DFT results

orthorhombic GaCa3Ge3 in Imm2, no. 44 | RPA on RPBE's orbitals, for r²SCAN's lowest face | RPA surface energy: 0.65 J/m^2
tetragonal Ta5Ba2O9 in P4/mmm, no. 123 | RPA on RPBE's orbitals, for r²SCAN's lowest face | RPA surface energy: 1.29 J/m^2
antiperovskite AlSc3C in Pm-3m, no. 221 | RPA on RPBE's orbitals, for r²SCAN+rVV10's lowest face | RPA surface energy: 1.68 J/m^2
Be2PN3 in Cmc21 | RPA on RPBE's orbitals, for r²SCAN's lowest face | RPA surface energy: 1.76 J/m^2
trigonal Zr2C in P-3m1, no. 164 | RPA on RPBE's orbitals, for PBEsol's lowest face | RPA surface energy: 1.74 J/m^2
TaMo in Pm-3m | RPA on RPBE's orbitals, for r²SCAN+rVV10's lowest face | RPA surface energy: 3.21 J/m^2
orthorhombic TiPbO3 in Amm2, no. 38 | RPA on RPBE's orbitals, for r²SCAN+rVV10's lowest face | RPA surface energy: 1.05 J/m^2
SrMg in Pm-3m | RPA on RPBE's orbitals, for r²SCAN+rVV10's lowest face | RPA surface energy: 0.55 J/m^2